Simulation summary

Compound; Symmetry; Case; Functional; Result
BeTe1−xSex (x = 0.369); F-43m; random solid solution; DFT-r2SCAN; "average Be–Te nearest-neighbor distance 2.43 Å; average Be–Se nearest-neighbor distance 2.28 Å"
CuxAg1−xInTe2 (x = 0.1); I-42d; random solid solution; r2SCAN+rVV10; "average Cu–Te nearest-neighbor distance 2.59 Å; average Ag–Te nearest-neighbor distance 2.77 Å"
PbxSr1−xS (x = 0.745); Fm-3m; random solid solution; r2SCAN+rVV10; "average Pb–S nearest-neighbor distance 2.98 Å; average Sr–S nearest-neighbor distance 2.98 Å"
NbxCr1−xB2 (x = 0.25); P6/mmm; random solid solution; DFT-r2SCAN; "average Nb–B nearest-neighbor distance 2.38 Å; average Cr–B nearest-neighbor distance 2.34 Å"
BiFexAl1−xO3 (x = 0.25); R3c; random solid solution; r2SCAN+U; "average Fe–O nearest-neighbor distance 2.02 Å; average Al–O nearest-neighbor distance 1.94 Å"
Cu1.917Ag1.083AsS4; Pmn21; random solid solution; DFT-r2SCAN; "average Cu–S nearest-neighbor distance 2.30 Å; average Ag–S nearest-neighbor distance 2.52 Å"
Gd1.5Y0.5BiO2; I4/mmm; random alloy; DFT-r2SCAN; "average Gd–O nearest-neighbor distance 2.26 Å; average Y–O nearest-neighbor distance 2.23 Å"
ZnxCu1−xO (x = 0.875); P63mc; random solid solution; DFT-r2SCAN; "average Zn–O nearest-neighbor distance 1.97 Å; average Cu–O nearest-neighbor distance 1.97 Å"